W2C [P-31m, No. 162], bound Cl–vacancy pair, with the vacancy on the C site,, minimum-energy C position, Cl coordination: 6 W + 7 C
functional: r²SCAN+rVV10 on rescaled r²SCAN geometries
remark: not checked against measurements; includes the vacancy's move to another kind of site
binding energy of interstitial chlorine to the vacancy excluding ZPE (positive for attraction): 0.95 eV
zero-point-corrected vacancy binding energy E_bind of interstitial Cl (ZPE from r2SCAN, positive when binding is favorable): 0.95 eV

IrO2 [P4_2/mnm, No. 136], bound Cl–vacancy pair, with the vacancy on the O site,, chlorine with 3 Ir and 5 O in its coordination shell
functional: r2SCAN meta-GGA
remark: not checked against measurements
binding energy of interstitial chlorine to the vacancy excluding ZPE (positive for attraction): 6.67 eV
E_bind(Cl_i–vacancy) incl. ZPE (attraction positive): 6.67 eV